Simulation summary

- HfCoSi (F-43m, cubic): PBEsol a 5.718 Å, ρ 9.431 g/cm³, mean nearest-neighbour distance 2.476 Å, distance from cobalt to the closest atom in its first coordination shell 2.476 Å, largest Co–ligand distance in the first coordination shell 2.476 Å
- Al3GaP4 (Cm, monoclinic), under uniaxial strain of +3.6% in the [010] direction, other dimensions fixed: PBEsol (remark: without LO-TO splitting) highest Γ-point phonon frequency 416 cm-1
- InAl2P2As (P3m1): PBE conduction-band effective mass 0.36 m_e
- CdZnS2 (P3m1, trigonal): PBEsol cell volume per atom 21.8 Å3/atom